DFT results

Q: What does QSGW give for lanthanum(III) oxide (P-3m1, no. 164) (P = 8 GPa)?
A: The theoretical smallest direct gap is 6.435 eV.
As measured, La2O3 (C-form, Ia-3) has an optical gap of 5.6 eV (film, onset of strong absorption, UV absorption edge).

Q: What does SCAN give for Rh3Ir (Pm-3m, no. 221) (-3% axial strain in the [001] direction)?
A: The density of states within about 0.2 eV of the Fermi energy is 1.165 states/eV per atom and the average Fermi velocity is 5.340 10⁵ m/s.

Task: estimate the r2SCAN result for Cd2Zn3O5 (Cm) (-2.4% uniaxial strain along [100]).
Answer: strain energy per atom 2.862 meV/atom and uniaxial stress σ (positive in tension) -2.799 GPa

Q: What does r2SCAN give for In5N2PSbAs (Cm)?
A: The mean As–neighbor distance (4 nearest neighbors) is 2.607 Å and the mean Sb–neighbor distance (4 nearest neighbors) is 2.774 Å.

Task: estimate the MACE-MPA-0 (machine-learned potential) result for Hg2Mg4SeTe5 (P3m1, no. 156) (remark: without LO-TO splitting).
Answer: highest phonon wavenumber at q = 0 (without LO–TO splitting) 285 1/cm

Q: What does LDA give for Al4BAs3Sb2 (R3m, no. 160) (remark: doubtful: it includes the strain energy of another functional's geometry)?
A: The formation energy from the elements is -0.02 eV atom⁻¹.

Q: What does HSE03 give for Sc2S (P4/nmm, no. 129)?
A: The lowest optical phonon frequency at Γ (imaginary shown as negative) is 118.2 1/cm.

Task: estimate the PBEsol result for TiPtCu4 (F-43m, no. 216).
Answer: Hill-averaged Poisson ratio 0.323, polycrystalline longitudinal sound velocity 5.194 km/s, shear sound speed (polycrystalline) 2.658 km/s and Debye temperature (elastic) 382.2 K

Q: What does HSE06 give for V3B4 (Immm, no. 71) (+2% axial strain in the [100] direction)?
A: The theoretical electronic band gap is 0.00 eV.

Q: What does r2SCAN give for monoclinic hafnium dioxide (P = 6 GPa)?
A: The maximum first-shell Hf–neighbour separation r_max is 2.203 Å and the change in cell volume is -3.118 %.

Q: What does mBEEF give for Hf2VAu (P4/mmm, no. 123) (remark: doubtful: the average over energy may be far from the value at the Fermi level itself, and can even change the other way)?
A: The density of states within about 0.2 eV of the Fermi energy is 0.985 states/eV per atom.

Q: What does GFN1-xTB (tight binding) give for In4P3Sb (Amm2)?
A: The average volume per atom is 28.2 Å³ per atom.

Q: What does PBEsol+D3 give for Na4AgCl5 (R-3m)?
A: The formation energy from the elements is -1.86 eV atom⁻¹.

Q: What does PBEsol give for Y2MnCo2 (Immm) (remark: without LO-TO splitting)?
A: The highest phonon wavenumber at q = 0 (without LO–TO splitting) is 226 1/cm.

Q: What does r2SCAN give for TlZnF3 (Pm-3m)?
A: The average volume per atom is 14.0 Å³ per atom.

Q: What does CAM-B3LYP give for CdHg2ZnTe4 (I-4, no. 82)?
A: The theoretical electronic band gap is 2.97 eV.

Task: estimate the LDA result for Ga7N3As4 (R3).
Answer: theoretical electronic band gap 0.36 eV

Task: estimate the r2SCAN result for Mg2CuSn (P4/mmm, no. 123).
Answer: density 4.973 g/cc, average distance from each atom to its closest neighbor 2.839 Å, unit-cell parameter a 3.227 Å, lattice constant c 7.403 Å and ⟨d⟩ from the Cu site to its 8 NNs 2.728 Å

Task: estimate the WC result for CdSn4Te5 (I4/mmm).
Answer: density of states within about 0.2 eV of the Fermi energy 0.130 states/eV per atom

Q: What does r2SCAN give for Ir4Bi3SbP4 (P1)?
A: The electron effective mass m* is 0.31 m₀.

Q: What does PBEsol give for dilithium peroxide (P4_2/mnm, no. 136)?
A: The reflectivity R(λ = 589 nm) is 6.639 %, the index of refraction at 589 nm is 1.694, the extinction coefficient κ (λ = 589 nm) is 0.000, the index of refraction at 193 nm is 2.121 and the extinction coefficient κ (λ = 193 nm) is 0.074.

Q: What does PET-OMat-S (machine-learned potential) give for Ti2IrSi2 (P4/mbm, no. 127)?
A: The average volume per atom is 14.8 Å³ per atom.

Task: estimate the HSE06 result for ZrPtPdZn (Imm2, no. 44).
Answer: lowest optical phonon frequency at Γ (imaginary shown as negative) 82.47 1/cm

Q: What does LDA give for ZrRu4Si3 (P4/mmm, no. 123) (with the lattice vectors of ZrRu4Al3)?
A: The density of states within about 0.2 eV of the Fermi energy is 0.216 states/eV per atom.